DFT results

## a-InGaZnO₄ obtained at a quenching rate of 3 K ps⁻¹, O atom (bonded to 2 Ga and 1 Zn at 1.84 to 1.94 Å), defect-free, melt-quenched sample 2
LAK on r2SCAN geometries results
remark: such values missed their lab check; a learned potential made the glass; the sign means little, as η is near 1
¹⁷O quadrupolar coupling constant C_Q: -4.41 MHz

## amorphous In-Ga-Zn oxide (In:Ga:Zn = 2:2:1), O atom (bonded to 1 In, 1 Ga and 2 Zn at 1.93 to 2.15 Å), defect-free, quenched sample 5
r²SCAN results
remark: such values missed their lab check; a learned potential made the glass
¹⁷O quadrupolar coupling constant C_Q: -1.62 MHz
electric field gradient asymmetry parameter: 0.64

## amorphous Ga-Zn-O with Ga:Zn = 1:2, O atom (bonded to 1 Ga and 2 Zn; 3.55 Å from the defect) at an O vacancy holding one H (charge +1; as H on metal; the missing O was bonded to 2 Ga and 2 Zn; nearest metals Ga at 1.7 Å, Zn at 2.5 Å, Zn at 2.7 Å, Zn at 3.4 Å and Ga at 3.6 Å)
r²SCAN results
remark: such values missed their lab check; a learned potential made the glass; includes a lasting rearrangement of the glass
¹⁷O quadrupolar coupling constant C_Q: 5.49 MHz
electric field gradient asymmetry parameter: 0.37

## amorphous In-Ga-Zn oxide (In:Ga:Zn = 10:1:1), O atom (bonded to 2 In and 1 Ga; 3.95 Å from the defect) at interstitial H (charge -1; as a hydroxyl; nearest metals Zn at 2.5 Å, In at 2.6 Å, In at 2.7 Å, In at 3.4 Å and In at 3.6 Å)
HSE06 on r2SCAN geometries results
remark: such values missed their lab check; a learned potential made the glass; it may ionize in a larger cell; metals trap two of the electrons, and in HSE06 such forms are almost never as stable as charge +1; includes a lasting rearrangement of the glass
¹⁷O quadrupolar coupling constant C_Q: 5.65 MHz